First-principles data

Q: What does PBEsol ΔSCF on r²SCAN+rVV10 geometries give for a Sn atom (in C3H9Sn; bonded to 3 C, and to O of the surface) of the adsorbed product of the step O-H* + SnMe4 → O-SnMe3* + CH4 on hydroxylated wurtzite ZnO(0001) (5.6 bridging OH/nm²) (at a coverage of 0.92/nm²) (remark: not checked against measurements; the slab has an unscreened polarization field; the product may have lower forms)?
A: The core-level Sn 3d5/2 binding-energy shift (relative to Sn bonded to 4 C in gaseous SnMe4) is -1.46 eV.

Task: estimate the PBEsol ΔSCF on r²SCAN+rVV10 geometries result for a surface Sn atom (bonded to 5 O, and to O of the adsorbate; 1.5 Å below the adsorbate-free surface's top heavy atom; one of 2 alike) beside reacted hexafluoroacetylacetone (enol) (split into C5HF6O2 (on Sn) and H (on O)) on clean (110) face of SnO2 in the rutile structure (at a coverage of 0.78/nm²) (remark: its lab check passed, but had no case like this; other products may be lower).
Answer: EB(Sn 3d5/2) − EB(substrate Sn 3d5/2) 0.27 eV